Computed values

formula & system & method & remark & change in adsorption energy relative to the clean surface (positive = weaker binding) [eV] \\
\hline
Ru(CO)₅ on O/Ru(0001) at an O precoverage of 10.1 atoms/nm² & slab cell with a surface area of 1.59 nm² & RPBE//rev-vdW-DF2 & the same calculation in rev-vdW-DF2 missed its lab check on clean surfaces; an adsorbed state may be short-lived; a ligand is bound by another atom than usual; it may split as it lands & 2.18 \\
NO on Cp-precovered Mo(110) (2.3 Cp/nm²) & slab cell with a surface area of 1.75 nm² & RPBE//rev-vdW-DF2 & the same calculation in rev-vdW-DF2 missed its lab check on clean surfaces; the clean surface's cell may differ in width & 0.09 \\